First-principles data

1. AlCuHg2Te4 [Pmn2_1]: AMSET without the carriers' screening of phonons (r2SCAN's bands fitted to HSE06's, with spin-orbit coupling) polar optical phonon (POP) fraction of intrinsic hole scattering at 900 K 95 %, thermoelectric power factor (PF) anisotropy ratio, best/worst axis, with hole doping optimized for the best axis (AMSET, T = 900 K) 1.2, p-type PF_max (AMSET, best axis, 900 K) 13.7 μW/(cm K²), AMSET electrical conductivity at 900 K for a hole concentration of 10¹⁹ cm⁻³ 21 S/cm, hole mobility at p = 10¹⁹ cm⁻³ and 900 K (AMSET) 13 cm2/V·s
2. MgCd2Te3 [Cc]: AMSET without the carriers' screening of phonons (r2SCAN's bands fitted to HSE06's, with spin-orbit coupling) polar optical phonon (POP) fraction of intrinsic hole scattering at 900 K 93 %, thermoelectric power factor (PF) anisotropy ratio, best/worst axis, with hole doping optimized for the best axis (AMSET, T = 900 K) 1.2, p-type PF_max (AMSET, best axis, 900 K) 11.8 μW/(cm K²), AMSET electrical conductivity at 900 K for a hole concentration of 10¹⁹ cm⁻³ 15 S/cm, hole mobility at p = 10¹⁹ cm⁻³ and 900 K (AMSET) 9 cm2/V·s
3. Mg2NF [I41/amd]: AMSET without the carriers' screening of phonons (r2SCAN's bands fitted to HSE06's, with spin-orbit coupling) polar optical phonon (POP) fraction of intrinsic hole scattering at 900 K 98 %, thermoelectric power factor (PF) anisotropy ratio, best/worst axis, with hole doping optimized for the best axis (AMSET, T = 900 K) 4.8, p-type PF_max (AMSET, best axis, 900 K) 8.6 μW/(cm K²), AMSET electrical conductivity at 900 K for a hole concentration of 10¹⁹ cm⁻³ 1 S/cm, hole mobility at p = 10¹⁹ cm⁻³ and 900 K (AMSET) 1 cm2/V·s
4. As3CsO12Sn2 [R-3], temperature: 900, bands: hse06, carriers: holes, doping: 19: AMSET without the carriers' screening of phonons (r2SCAN's bands fitted to HSE06's, with spin-orbit coupling) polar optical phonon (POP) fraction of intrinsic hole scattering at 900 K 85 %, hole POP scattering rate at 900 K (undoped crystal) 640.5 per ps, p-type Seebeck coefficient S (10¹⁹ cm⁻³, 900 K, AMSET) 659 uV/K
5. BMg2N3Zn [P6_3/mmc]: AMSET without the carriers' screening of phonons (r2SCAN's bands fitted to HSE06's, with spin-orbit coupling) polar optical phonon (POP) fraction of intrinsic hole scattering at 900 K 96 %, thermoelectric power factor (PF) anisotropy ratio, best/worst axis, with hole doping optimized for the best axis (AMSET, T = 900 K) 1000, p-type PF_max (AMSET, best axis, 900 K) 13.2 μW/(cm K²), AMSET electrical conductivity at 900 K for a hole concentration of 10¹⁹ cm⁻³ 7 S/cm, hole mobility at p = 10¹⁹ cm⁻³ and 900 K (AMSET) 5 cm2/V·s
6. S3SbSc [P2_1/m]: AMSET without the carriers' screening of phonons (r2SCAN's bands fitted to HSE06's, with spin-orbit coupling) polar optical phonon (POP) fraction of intrinsic hole scattering at 900 K 96 %, thermoelectric power factor (PF) anisotropy ratio, best/worst axis, with hole doping optimized for the best axis (AMSET, T = 900 K) 141.7, p-type PF_max (AMSET, best axis, 900 K) 9.9 μW/(cm K²), AMSET electrical conductivity at 900 K for a hole concentration of 10¹⁹ cm⁻³ 8 S/cm, hole mobility at p = 10¹⁹ cm⁻³ and 900 K (AMSET) 5 cm2/V·s
7. OSeZn2 [I-42d]: AMSET without the carriers' screening of phonons (r2SCAN's bands fitted to HSE06's, with spin-orbit coupling) polar optical phonon (POP) fraction of intrinsic hole scattering at 900 K 93 %, thermoelectric power factor (PF) anisotropy ratio, best/worst axis, with hole doping optimized for the best axis (AMSET, T = 900 K) 2.0, p-type PF_max (AMSET, best axis, 900 K) 11.0 μW/(cm K²), AMSET electrical conductivity at 900 K for a hole concentration of 10¹⁹ cm⁻³ 2 S/cm, hole mobility at p = 10¹⁹ cm⁻³ and 900 K (AMSET) 1 cm2/V·s
8. As4In2MgSn [I-42m]: AMSET without the carriers' screening of phonons (r2SCAN's bands fitted to HSE06's, with spin-orbit coupling) polar optical phonon (POP) fraction of intrinsic hole scattering at 900 K 87 %, thermoelectric power factor (PF) anisotropy ratio, best/worst axis, with hole doping optimized for the best axis (AMSET, T = 900 K) 1.0, p-type PF_max (AMSET, best axis, 900 K) 37.7 μW/(cm K²), AMSET electrical conductivity at 900 K for a hole concentration of 10¹⁹ cm⁻³ 46 S/cm, hole mobility at p = 10¹⁹ cm⁻³ and 900 K (AMSET) 29 cm2/V·s
9. MgCd2ZnO4 [Imma]: AMSET without the carriers' screening of phonons (r2SCAN's bands fitted to HSE06's, with spin-orbit coupling) polar optical phonon (POP) fraction of intrinsic hole scattering at 900 K 98 %, thermoelectric power factor (PF) anisotropy ratio, best/worst axis, with hole doping optimized for the best axis (AMSET, T = 900 K) 1.1, p-type PF_max (AMSET, best axis, 900 K) 16.7 μW/(cm K²), AMSET electrical conductivity at 900 K for a hole concentration of 10¹⁹ cm⁻³ 3 S/cm, hole mobility at p = 10¹⁹ cm⁻³ and 900 K (AMSET) 2 cm2/V·s
10. TlPt2Se3 [P-3m1], temperature: 900, bands: hse06, carriers: holes, doping: 19: AMSET without the carriers' screening of phonons (r2SCAN's bands fitted to HSE06's, with spin-orbit coupling) polar optical phonon (POP) fraction of intrinsic hole scattering at 900 K 70 %, hole POP scattering rate at 900 K (undoped crystal) 35.5 per ps, AMSET electrical conductivity at 900 K for a hole concentration of 10¹⁹ cm⁻³ 221 S/cm, p-type Seebeck coefficient S (10¹⁹ cm⁻³, 900 K, AMSET) 249 uV/K
11. Al2GeTe [I-42d]: AMSET without the carriers' screening of phonons (r2SCAN's bands fitted to HSE06's, with spin-orbit coupling) polar optical phonon (POP) fraction of intrinsic hole scattering at 900 K 84 %, thermoelectric power factor (PF) anisotropy ratio, best/worst axis, with hole doping optimized for the best axis (AMSET, T = 900 K) 1.1, p-type PF_max (AMSET, best axis, 900 K) 42.6 μW/(cm K²), AMSET electrical conductivity at 900 K for a hole concentration of 10¹⁹ cm⁻³ 48 S/cm, hole mobility at p = 10¹⁹ cm⁻³ and 900 K (AMSET) 30 cm2/V·s
12. Cd3Se4Zn [P-43m]: AMSET without the carriers' screening of phonons (r2SCAN's bands fitted to HSE06's, with spin-orbit coupling) polar optical phonon (POP) fraction of intrinsic hole scattering at 900 K 93 %, thermoelectric power factor (PF) anisotropy ratio, best/worst axis, with hole doping optimized for the best axis (AMSET, T = 900 K) 1.0, p-type PF_max (AMSET, best axis, 900 K) 14.2 μW/(cm K²), AMSET electrical conductivity at 900 K for a hole concentration of 10¹⁹ cm⁻³ 10 S/cm, hole mobility at p = 10¹⁹ cm⁻³ and 900 K (AMSET) 6 cm2/V·s
13. Al2SnTe [I-42d]: AMSET without the carriers' screening of phonons (r2SCAN's bands fitted to HSE06's, with spin-orbit coupling) polar optical phonon (POP) fraction of intrinsic hole scattering at 900 K 83 %, thermoelectric power factor (PF) anisotropy ratio, best/worst axis, with hole doping optimized for the best axis (AMSET, T = 900 K) 1.3, p-type PF_max (AMSET, best axis, 900 K) 44.0 μW/(cm K²), AMSET electrical conductivity at 900 K for a hole concentration of 10¹⁹ cm⁻³ 48 S/cm, hole mobility at p = 10¹⁹ cm⁻³ and 900 K (AMSET) 30 cm2/V·s
14. Zn3Sn2O7 [Cmc21]: AMSET without the carriers' screening of phonons (r2SCAN's bands fitted to HSE06's, with spin-orbit coupling) polar optical phonon (POP) fraction of intrinsic hole scattering at 900 K 99 %, thermoelectric power factor (PF) anisotropy ratio, best/worst axis, with hole doping optimized for the best axis (AMSET, T = 900 K) 1.2, p-type PF_max (AMSET, best axis, 900 K) 1.1 μW/(cm K²), AMSET electrical conductivity at 900 K for a hole concentration of 10¹⁹ cm⁻³ 0.00 S/cm, hole mobility at p = 10¹⁹ cm⁻³ and 900 K (AMSET) 0.0 cm2/V·s
15. Au3La3Sb4 [I-43d]: AMSET without the carriers' screening of phonons (r2SCAN's bands fitted to HSE06's, with spin-orbit coupling) polar optical phonon (POP) fraction of intrinsic hole scattering at 900 K 94 %, thermoelectric power factor (PF) anisotropy ratio, best/worst axis, with hole doping optimized for the best axis (AMSET, T = 900 K) 1.0, p-type PF_max (AMSET, best axis, 900 K) 44.3 μW/(cm K²), AMSET electrical conductivity at 900 K for a hole concentration of 10¹⁹ cm⁻³ 32 S/cm, hole mobility at p = 10¹⁹ cm⁻³ and 900 K (AMSET) 19 cm2/V·s
16. BeNaSb [P6_3/mmc]: AMSET without the carriers' screening of phonons (r2SCAN's bands fitted to HSE06's, with spin-orbit coupling) polar optical phonon (POP) fraction of intrinsic hole scattering at 900 K 93 %, thermoelectric power factor (PF) anisotropy ratio, best/worst axis, with hole doping optimized for the best axis (AMSET, T = 900 K) 3.0, p-type PF_max (AMSET, best axis, 900 K) 25.8 μW/(cm K²), AMSET electrical conductivity at 900 K for a hole concentration of 10¹⁹ cm⁻³ 38 S/cm, hole mobility at p = 10¹⁹ cm⁻³ and 900 K (AMSET) 23 cm2/V·s